DFT results

compound  symmetry  case  functional  remark  ΔV per Fe atom vs. the undoped host [Å3]
AlN  P6_3mc, #186  ordered Fe-for-Al substitution (1 per 8 Al sites), B4 parent lattice, cell formula Al7FeN8, cell symmetry P3m1, total charge 0  r²SCAN  good to about 1 Å³  2.7